{"compound": "CdRb2SeSO6", "space_group": "R-3m", "method": "HSE", "calculated band gap [eV]": 5.00}
{"compound": "HfGeTiO6", "space_group": "Imm2", "system": "in the unit cell of HfZrTiO6", "method": "GGA-PBEsol", "calculated band gap [eV]": 0.28}
{"compound": "ordered Sc0.6Al0.4N", "space_group": "Immm", "method": "LAK", "calculated band gap [eV]": 1.20}
{"compound": "Al4Ba", "space_group": "I4/mmm", "system": "-1.5% strain applied along the [001] axis", "method": "revPBE+SOC", "calculated band gap [eV]": 0.00}
{"compound": "NbTaLi2O6", "space_group": "R3", "system": "+3.6% (0001) biaxial strain, out-of-plane dimension fixed", "method": "HSE06@PBE", "calculated band gap [eV]": 5.33}
{"compound": "Ga2YN3", "space_group": "Immm", "method": "HSE", "calculated band gap [eV]": 2.11}
{"compound": "SnZn3O4", "space_group": "P4/mmm", "method": "HSE", "calculated band gap [eV]": 0.00}
{"compound": "Ga7InTe3Se5", "space_group": "P3m1", "system": "under +1.12% shear between [11-20] and [0001]", "method": "PBE+D3(BJ)", "calculated band gap [eV]": 0.27}
{"compound": "h-Al2Ti", "system": "+1% strain applied along the [010] axis", "method": "r²SCAN", "calculated band gap [eV]": 0.00}
{"compound": "InBPAs", "space_group": "P3m1", "method": "GGA-PBE", "calculated band gap [eV]": 0.00}
{"compound": "W2CuLi2O8", "space_group": "P-1", "system": "+3% strain applied along the [100] axis", "method": "DFT-LDA", "calculated band gap [eV]": 0.29}
{"compound": "TaCrSe4", "system": "sheet", "method": "r²SCAN", "calculated band gap [eV]": 0.00}